First-principles data

We ran r2SCAN on intermetallic Ta5Ru (space group C2/m, No. 12) ((001) biaxial strain, ε = -1%) and found that its electronic DOS in a window of about ±0.2 eV centered on the Fermi energy is 0.687 states/eV per atom, its ΔE vs. the undeformed cell is 4.139 meV per atom and its average in-plane stress (tensile positive) is -3.693 GPa.

We ran HSE06 on BaNiCu2 (space group R3m) (+2% biaxial strain in the (0001) plane) and found that its electronic DOS in a window of about ±0.2 eV centered on the Fermi energy is 0.376 states/eV per atom and its Fermi-surface average of vF is 7.139 10⁵ m/s.